DFT results

LAK on r2SCAN geometries predicts that an O atom (bonded to 3 In and 1 Zn; 3.99 Å from the defect) at interstitial H (charge -1; as a hydroxyl; nearest metals In at 2.4 Å, Ga at 2.5 Å, In at 2.5 Å, In at 2.6 Å and Zn at 2.7 Å) in amorphous In-Ga-Zn-O (In:Ga:Zn = 4:1:1) (remark: such values missed their lab check; a learned potential made the glass; it may ionize in a larger cell; metals trap two of the electrons, and in HSE06 such forms are almost never as stable as charge +1; includes a lasting rearrangement of the glass) has a C_Q(¹⁷O) of 1.36 MHz.
rev-vdW-DF2 gives the band of the Si-O stretch of O bonded to Mo and Si (mixed with the Mo-O stretch of O bonded to Mo and Si; one mode per cell) at the reacting site after the step O-MoCl4* + NH3 → O-MoCl3(NH2)* + HCl (earlier: MoCl5 binds at O-H and loses Cl as HCl) on α-cristobalite SiO2(101) with 4.9 single silanols per nm² (1.6 nm² cell) (remark: not checked against measurements; the product may have lower forms) an integrated IR absorption intensity per cell, polarised along the surface normal of 340 km/mol.
r2SCAN+rVV10 gives the reaction Si3H8(g) → SiH(SiH3)2* + H* (dissociative adsorption) at two neighbouring top atoms (bare Si and bare Si) on Si(111) with H termination away from the reaction site (1.15 nm² slab cell) a zero-point vibrational energy (ZPVE) correction to the barrier height, measured from the adsorbed state of -0.05 eV, a ZPE(TS) − ZPE(separated reactants) of -0.04 eV, a zero-point vibrational energy (ZPVE) correction to the adsorption energy of the reactant before it reacts of 0.01 eV and a difference in zero-point energy between the product and the separated reactants (product minus reactants) of 0.06 eV.
hybrid DFT (HSE06) gives the Si-for-C substitution in the near-interface region of the SiO<sub>2</sub>/4H-SiC(11-20) stack (site coordinated to 4 Si in the 4H-SiC layer, at a distance of 2.0 Å from interface 1) (remark: one site in one model) a net spin moment, q = -2 of 0.00 μB, a nearest-neighbor distance of the Si atom, to Si, charge state -2 of 2.181 Å and an IAO charge of the Si atom, charge state -2 of -0.35 e.